When Cl8HfZr (P2) is calculated with rev-vdW-DF2, the alloy formation enthalpy from the P2/c parent compounds ZrCl4 and HfCl4 is -0.113 meV/atom.